Calculations on CoTe in P63/mmc (+0.75% biaxial strain in the (0001) plane) with r2SCAN+SOC yield a density of states at the Fermi energy of 0.693 states/eV per atom, a strain energy per atom of 1.376 meV/atom and a mean biaxial stress (tension positive) of 1.649 GPa.